r2SCAN run on Cu (copper) [No. 225], Si-F pair (Si on Cu's site and F on Cu's site), separated by 4.34 Å in a supercell with 108 lattice sites, nominal site-to-site distance 4.37 Å, 1 host atom adjacent to both finished: d_min(F-Cu) = 2.23 Å, displacement of F from the ideal lattice site = 0.40 Å